{"formula": "RuAsSe", "sg": "P21/c", "xc": "GGA-PBEsol", "remark": "without LO-TO splitting", "highest zone-center phonon frequency [cm-1]": 311}
{"formula": "Mn2Ga2Ge", "sg": "P-3m1", "xc": "GGA-PBEsol", "remark": "without LO-TO splitting", "highest zone-center phonon frequency [cm-1]": 295}